Computed values

Formula & Symmetry & System & Method & Remark & Result \\
\hline
a-InGaO (In:Ga = 1:5) & - & O atom (bonded to 3 Ga; 3.18 Å from the defect) at an O vacancy (charge +2; the missing O was bonded to 3 Ga; nearest metals Ga at 2.1 Å, Ga at 2.4 Å, Ga at 3.0 Å, Ga at 3.1 Å and Ga at 3.6 Å) & HSE06 on r2SCAN geometries & such values missed their lab check; a learned potential made the glass; includes a lasting rearrangement of the glass & ¹⁷O quadrupolar coupling constant C_Q -3.54 MHz \\
β-Ga2O3 & C2/m & In on Ga's site next to interstitial O, charge -1, spin 1/2, on the Ga site with 6 O at a mean 2.00 Å, about C1 symmetry & DD-PBE0 on HSE06 geometries & this charge is never the stable one & combined contribution of all gallium atoms to the net spin magnetisation -0.02 electrons; combined contribution of all indium atoms to the net spin magnetisation -0.01 electrons; combined contribution of all oxygen atoms to the net spin magnetisation 1.03 electrons \\
alpha-gallium nitride & - & interstitial fluorine atom next to a phosphorus-on-nitrogen substitution, μ_tot(q = 0) = 1 μB, μ_tot(q = -1) = 0 μB & DFT-HSE06 & one charge is never the lowest (negative U); such energies were too low in their lab check & vertical emission energy for recombination of a conduction band electron with the defect in charge state 0 1.03 eV; vertical electron photoionization energy of the defect in charge state -1 2.70 eV; vertical transition energy for radiative hole capture, initial charge state -1 0.51 eV; vertical absorption energy for exciting a valence band electron to the defect at charge 0 2.19 eV \\
V_O defect in the interface region of a-La2O3 on a-HfO2 & - & layer: amorphous La2O3, distance from interface 1: 5.7 Å, bonded atoms: 4 La & DFT-HSE06 & one site in one model; the glass itself may hold the carrier; the defect moves or rebonds away from this site; not converged with the cell's size; a lower structure may be missing; this method missed its lab check; includes rebonding & mass-weighted displacement ΔQ between charge states +2 and -1 24.7 amu^½ Å \\
LaAlO3 in non-crystalline form & - & reaction Al-O + H2 → Al-H + H-O of one molecule with one Al-O bond, attack at Al with 4 O nearest neighbors, breaking a typical 1.78 Å bond to O, which has 2 Al and 1 La neighbors and bond angles of 114° and 122° with that bond & PBE0-D3(BJ) on r2SCAN+rVV10 geometries & barely checked against measurements; a learned potential made the glass; other bonds change too; probably about 0.2 eV too low, to judge by coupled cluster on molecules; the search is unsure in glasses with a metal & ΔE‡ (relative to the separated gas molecule and glass) 2.11 eV \\
monoclinic zirconia & - & arsenic-on-oxygen substitution, on O bonded to 3 Zr at 2.09 Å on average, magnetization 1 μB per cell at charge +6 and 0 μB per cell at charge +5, not the lowest-energy form at charge +5 & DD-r2SCAN & it has rearranged away from the named sites; one charge is never the lowest (negative U); an unsure charge correction; the host also self-traps holes; such values missed their lab check & vertical transition energy for radiative hole capture, initial charge state +5 0.11 eV; vertical absorption energy for exciting a valence band electron to the defect at charge +6 3.09 eV \\
a single Mg adatom at a B step (with a triangular microfacet) of Rh(111) & - & - & RPBE & the same calculation in r2SCAN+rVV10 missed its lab check on barriers & terrace migration energy for hopping, upper terrace 0.078 eV; step-edge diffusion barrier (hopping along the step's foot) 0.246 eV; hopping barrier for interlayer transport down the step, measured from the upper-edge site 0.540 eV; Ehrlich–Schwoebel barrier for hopping (step-descent saddle energy minus terrace saddle energy) 0.511 eV; step-descent barrier by exchange, from the upper step edge 0.648 eV; Ehrlich-Schwoebel (ES) barrier, exchange mechanism, as descent saddle minus terrace saddle 0.618 eV \\
surface reaction Mo(acac)3(ads) → Mo(acac)2(ads) + acac(ads) on Mo(110) at an initial Si coverage of 11.4 nm⁻² & - & 1.75 nm² cell, acac: acetylacetonate & harmonic transition-state theory on r2SCAN+rVV10//rev-vdW-DF2 & the same calculation in rev-vdW-DF2 missed its lab check on clean surfaces' barriers; the barrier may be far too high, as the path may not begin at the reactant's lowest pose; the path may rise further; only an estimate, as no saddle converged; may be too fast, as any rise to the separated fragments isn't counted & log10(k1/s⁻¹), forward step, T = 200 °C -3.0; log10(k1/s⁻¹), forward step, T = 300 °C -0.1; log10(k1/s⁻¹), forward step, T = 400 °C 1.9; log10 of the reactive sticking coefficient at 300 °C -4.1 \\
ordered Hf0.5Zr0.5O2 & Pc & lanthanum-on-hafnium substitution next to a fluorine-on-oxygen substitution, polar orthorhombic phase, Hf and Zr in alternate (001) planes, charge +1, spin 1/2, on the O site with 1 Hf and 2 Zr at a mean 2.11 Å, about C1 symmetry, nucleus: Zr with 7 O at 2.01 to 2.35 Å, 2.11 Å from the atom with the most spin & DD-PBE0 on HSE06 geometries & a lower, rearranged state exists; the isotropic part is numerically unsure by about 3 MHz; the isotropic part lacks core polarization & isotropic hyperfine parameter a for zirconium-91 13.6 MHz \\
Mo2C (dimolybdenum carbide) & Pbcn & V_C–Cl complex, Cl coordination: 6 Mo, incl. E_f(V_C) vs. elemental C, Cl source: Cl2 gas & RPBE on rescaled r2SCAN geometries & not checked against measurements & dissolution energy neglecting zero-point vibrations 4.81 eV; heat of solution with the ZPE correction calculated in r2SCAN 4.86 eV \\
hydroxylated α-Al2O3(0001) (5.1 terminal OH nm⁻², 5.1 bridging OH nm⁻²) & - & reaction O-H* + ZrCl4 → O-ZrCl3* + HCl (first ligand exchange), computational cell spanning 1.37 nm^2 & HSE06-D3(BJ)//r2SCAN+rVV10 & - & calculated energy gap of the unreacted thin slab including surface states 6.73 eV; vacuum-referenced highest occupied level of the unreacted slab -8.36 eV; energy of the slab's lowest unoccupied state relative to the vacuum level before reaction -1.63 eV; calculated energy gap of the reacted thin slab including surface states once any gaseous product has left 5.27 eV; post-reaction HOMO level of the slab relative to E_vac (any gaseous by-product removed) -8.42 eV; E_LUMO of the reacted slab vs. vacuum (any gas-phase product removed) -3.15 eV \\
B4 zinc oxide & - & tin-on-zinc substitution next to a nitrogen-on-oxygen substitution, charge +1, Cs symmetry, further mode above the host's phonon bands: the highest of 2, largest on an O with 1 Sn and 3 Zn as neighbours & DFT-r2SCAN & - & mode frequency (harmonic) 611 1/cm \\